DFT results

Q: What does DFT-PBEsol give for γ′-Ni3Al in Pm-3m (+2.4% biaxial strain in the (110) plane) (remark: without LO-TO splitting)?
A: The maximum zone-center phonon frequency (no LO-TO splitting) is 342 cm-1.

Q: What does PET-OMAD-S (machine-learned potential) give for cubic NaMgHgSb in No. 216 (remark: without LO-TO splitting)?
A: The maximum zone-center phonon frequency (no LO-TO splitting) is 180 cm-1.